[SCAN] ZrIr in P4/mmm: density of states within about 0.2 eV of the Fermi energy = 0.779 states/eV per atom, mean magnitude of the group velocity on the Fermi surface = 5.397 10⁵ m/s
[DFT (LDA)] Ba2BiI in P4/mmm, no. 123: calculated E_g = 0.00 eV
[HISS] TaWC2 in Imm2: density of states within about 0.2 eV of the Fermi energy = 0.514 states/eV per atom
[HSE06+D3] tetradymite-type Bi2Se2Te, ε_[0001] = +1.2%, uniaxial: lattice parameter a = 4.210 angstrom, lattice constant c = 30.48 angstrom, theoretical density = 7.490 g cm⁻³, avg. NN distance r_NN = 2.928 angstrom, shortest Bi nearest-neighbour distance = 2.854 angstrom, longest Bi bond length in the first coordination shell = 3.224 angstrom [measured: unstrained Bi2Se2Te (skippenite, R-3m): density 7.94 g/cm³ (calculated from X-ray cell); unstrained Bi2Se2Te (tetradymite type, R-3m): a = 4.218, c = 29.24 Å]
[hybrid DFT (HSE06)] AlMo4W in C2/m, no. 12, biaxial ε_∥ = -1%, (001) plane: density of states within about 0.2 eV of the Fermi energy = 0.379 states/eV per atom, energy relative to the unstrained structure = 4.748 meV/atom, mean biaxial stress (tension positive) = -5.002 GPa
[r2SCAN+rVV10] Al3Cu2Ir2 in I4mm, no. 107, fixed Co2Cu2Al3 cell: calculated E_g = 0.00 eV
[PBEsol+SOC] RhAu3Cu4 in I4/mmm: density of states within about 0.2 eV of the Fermi energy = 0.367 states/eV per atom
[vdW-DF2] GeHfO8Si2 in I-4m2, no. 119: mean atomic volume = 11.0 Å3/atom
[optB86b-vdW] LiAgScAlSe4 in C2: calculated E_g = 1.99 eV
[rev-vdW-DF2] AgC2CuN2O2 in P-1, no. 2: mean atomic volume = 14.6 Å3/atom
[DFT (r2SCAN)] NbO4Rb3 in I-42m, no. 121: electron effective mass = 0.58 mₑ
[PET-OMat-S (machine-learned potential)] Hf2N5NbZr2 in R-3m, no. 166: mean atomic volume = 11.7 Å3/atom